Calculations on an ordered alloy with tungsten at a site fraction x = 1/16 on the molybdenum sublattice of Mo (Im-3m, no. 229) (charge-neutral Mo15W cell with Pm-3m symmetry, uniaxial tensile loading along [100], all other stress components relaxed to zero) with DFT-r2SCAN (remark: not checked against measurements; earlier instabilities weren't tested; too small to tell from the k-mesh's error) yield a relative change in ideal tensile strength (ITS) compared with the undoped material of -0.1 %.